DFT results

Task: estimate the RPBE//r²SCAN+rVV10 result for the reaction 1/2 Cl2(g) → Cl(surface) on Ag(100) surface carrying 3.0 adsorbed chlorine atoms per nm², with no termination before adsorption (1.33 nm² supercell) (remark: r2SCAN+rVV10 missed its lab check).
Answer: coverage-averaged reaction energy, 0 → this coverage -1.38 eV and incremental reaction energy, averaged from 0.8 per nm² up to this coverage -1.38 eV

Q: What does RPBE//r²SCAN+rVV10 give for the reaction O(surface) + H2S(g) → S(surface) + H2O(g) on initially bare surface of amorphous HfO2 with sulfur replacing 7.5 oxygen atoms per square nanometer (1.20 nm² supercell) (remark: not checked against measurements; a rebuilt layer, which a real surface needn't reach; one patch of a glass that a learned potential made; the slab may be too thin)?
A: The coverage-averaged reaction energy, 0 → this coverage is 0.43 eV and the incremental reaction energy, averaged from 5.0 per nm² up to this coverage is 0.84 eV.

Q: What does r²SCAN+rVV10 give for the reaction 1/2 H2(g) → H(surface) on Si(110), with one H on each top Si atom, after adsorbing 4.8 H per nm² (1.25 nm² cell) (remark: this method missed its lab check on metals; a rebuilt layer, which a real surface needn't reach)?
A: The coverage-averaged reaction energy, 0 → this coverage is 0.07 eV and the incremental reaction energy, averaged from 3.2 per nm² up to this coverage is 0.03 eV.

Task: estimate the RPA@PBEsol//r²SCAN+rVV10 result for the reaction O(surface) + 2 HF(g) → 2 F(surface) + H2O(g) on Al2O3 (amorphous, initially bare) after 2-for-1 substitution of F for O at 0.9 O sites per square nanometer (1.11 nm² supercell) (remark: not checked against measurements; a rebuilt layer, which a real surface needn't reach; one patch of a glass that a learned potential made; the slab may be too thin).
Answer: coverage-averaged reaction energy, 0 → this coverage -2.96 eV

Task: estimate the HSE06//r²SCAN+rVV10 result for the reaction HCl(g) → HCl(surface, split or whole) on restructured clean β-Ga2O3(010) after a surface uptake of 10.2 HCl nm⁻² (1.37 nm² supercell) (remark: not checked against measurements; a rebuilt layer, which a real surface needn't reach).
Answer: coverage-averaged reaction energy, 0 → this coverage -1.27 eV and incremental reaction energy, averaged from 7.3 per nm² up to this coverage -0.31 eV

Q: What does RPBE//r²SCAN+rVV10 give for the reaction HF(g) → F(surface) + 1/2 H2(g) on Ir(111) surface carrying 11.8 adsorbed fluorine atoms per nm², with no termination before adsorption (0.76 nm² supercell) (remark: r2SCAN+rVV10 missed its lab check)?
A: The coverage-averaged reaction energy, 0 → this coverage is 0.65 eV.

Task: estimate the HSE06//r²SCAN+rVV10 result for the reaction HF(g) → HF(surface, split or whole) on AlN(10-10), with one NH2 on each top Al and one H on each top N, after adsorbing 2.2 HF per nm² (0.93 nm² supercell) (remark: not checked against measurements).
Answer: coverage-averaged reaction energy, 0 → this coverage -1.67 eV and incremental reaction energy, averaged from 1.1 per nm² up to this coverage -1.68 eV

Q: What does rev-vdW-DF2//r²SCAN+rVV10 give for the reaction 1/2 F2(g) → F(surface) on Al(110) surface carrying 13.3 adsorbed fluorine atoms per nm², with no termination before adsorption (0.90 nm² supercell) (remark: r2SCAN+rVV10 missed its lab check; a rebuilt layer, which a real surface needn't reach)?
A: The coverage-averaged reaction energy, 0 → this coverage is -4.58 eV and the incremental reaction energy, averaged from 8.9 per nm² up to this coverage is -4.65 eV.

Task: estimate the r²SCAN+rVV10 result for the reaction HBr(g) → Br(surface) + 1/2 H2(g) on initially bare Si0.5Ge0.5(100), with buckled dimers (p(2×2)), after adsorbing 6.5 Br per nm² (1.23 nm² supercell) (remark: this method missed its lab check on metals; one random arrangement of the alloy).
Answer: coverage-averaged reaction energy, 0 → this coverage -1.68 eV

Q: What does HSE06//r²SCAN+rVV10 give for the reaction OH(surface) + HBr(g) → Br(surface) + H2O(g) on rearranged OH-terminated amorphous InGaZnO4 with 0.9 OH/nm² replaced by Br (1.16 nm² supercell) (remark: not checked against measurements; one patch of a glass that a learned potential made)?
A: The coverage-averaged reaction energy, 0 → this coverage is -1.12 eV.

Task: estimate the RPBE//r²SCAN+rVV10 result for the reaction OH(surface) + 1/2 Cl2(g) → Cl(surface) + 1/2 O2(g) + 1/2 H2(g) on OH-covered m-ZrO2(-111) with 4.5 nm⁻² bridge-bonded OH, after one-for-one Cl-for-OH exchange of 1.5 OH nm⁻² (1.33 nm² supercell) (remark: not checked against measurements).
Answer: coverage-averaged reaction energy, 0 → this coverage 0.94 eV

Q: What does rev-vdW-DF2//r²SCAN+rVV10 give for the reaction OH(surface) + HF(g) → F(surface) + H2O(g) on (0001) face of α-quartz SiO2 with 9.7 geminal silanols per nm², after 0.7 OH per nm² were substituted by F (1.44 nm² supercell) (remark: not checked against measurements)?
A: The coverage-averaged reaction energy, 0 → this coverage is -0.07 eV.

Q: What does r²SCAN+rVV10 give for the reaction N(g) → N(surface) on Cu(111) surface carrying 18.2 adsorbed nitrogen atoms per nm², with no termination before adsorption (0.66 nm² supercell) (remark: this method missed its lab check; a rebuilt layer, which a real surface needn't reach)?
A: The coverage-averaged reaction energy, 0 → this coverage is -3.73 eV.

Task: estimate the RPBE//r²SCAN+rVV10 result for the reaction N(surface) + 3/2 F2(g) → 3 F(surface) + 1/2 N2(g) on β-Si3N4(0001) with 6.0 F and 6.0 NH per nm², after replacing 2.0 N per nm² by 3 F each (1.50 nm² cell) (remark: not checked against measurements; a rebuilt layer, which a real surface needn't reach).
Answer: coverage-averaged reaction energy, 0 → this coverage -9.40 eV

Task: estimate the r²SCAN+rVV10 result for the reaction O(surface) + F2(g) → 2 F(surface) + 1/2 O2(g) on initially bare wurtzite ZnO(10-10) with 0.7 O/nm² each replaced by 2 F (1.34 nm² supercell) (remark: not checked against measurements).
Answer: coverage-averaged reaction energy, 0 → this coverage -4.84 eV

Task: estimate the r²SCAN+rVV10 result for the reaction O(g) → O(surface) on Pt(111) surface carrying 22.5 adsorbed oxygen atoms per nm², with no termination before adsorption (0.80 nm² supercell) (remark: this method missed its lab check; a rebuilt layer, which a real surface needn't reach; r2SCAN+rVV10's magnetism here may be an artefact).
Answer: coverage-averaged reaction energy, 0 → this coverage -3.69 eV

Task: estimate the rev-vdW-DF2//r²SCAN+rVV10 result for the reaction O(surface) + 2 HF(g) → 2 F(surface) + H2O(g) on fluorinated MgO(111), with 13.1 bridging F per nm², after replacing 2.2 O per nm² by 2 F each (0.92 nm² cell) (remark: not checked against measurements; a rebuilt layer, which a real surface needn't reach).
Answer: coverage-averaged reaction energy, 0 → this coverage -0.89 eV and incremental reaction energy, averaged from 1.1 per nm² up to this coverage -1.55 eV

Task: estimate the rev-vdW-DF2//r²SCAN+rVV10 result for the reaction OH(surface) + 1/2 F2(g) → F(surface) + 1/2 O2(g) + 1/2 H2(g) on OH-passivated 4H-SiC(0001) (one ligand per surface Si) with 1.0 Si–OH sites per nm² converted to Si–F (0.98 nm² supercell) (remark: r2SCAN+rVV10 missed its lab check on metals; on the hexagonally stacked one of this polytype's two terraces; the starting surface has a lower form).
Answer: coverage-averaged reaction energy, 0 → this coverage -0.43 eV

Q: What does rev-vdW-DF2//r²SCAN+rVV10 give for the reaction Cl(g) → Cl(surface) on Mo(110) precovered with 0.5 ML O in threefold hollow sites (2×1), with 14.3 Cl/nm² then adsorbed (1.12 nm² supercell) (remark: r2SCAN+rVV10 missed its lab check; a rebuilt layer, which a real surface needn't reach)?
A: The coverage-averaged reaction energy, 0 → this coverage is -2.85 eV.

Q: What does HSE06//r²SCAN+rVV10 give for the reaction O(surface) + H2S(g) → S(surface) + H2O(g) on initially bare anatase TiO2(101), after replacing 1.7 O per nm² by S (1.16 nm² supercell) (remark: not checked against measurements)?
A: The coverage-averaged reaction energy, 0 → this coverage is 0.23 eV and the incremental reaction energy, averaged from 0.9 per nm² up to this coverage is 0.22 eV.

Task: estimate the RPBE//r²SCAN+rVV10 result for the reaction HCl(g) → Cl(surface) + 1/2 H2(g) on germanium (100) surface, initially bare with p(2×2) buckled dimers, with 1.6 × 10¹⁴ Cl atoms/cm² adsorbed (1.28 nm² supercell) (remark: r2SCAN+rVV10 missed its lab check on metals).
Answer: coverage-averaged reaction energy, 0 → this coverage -0.92 eV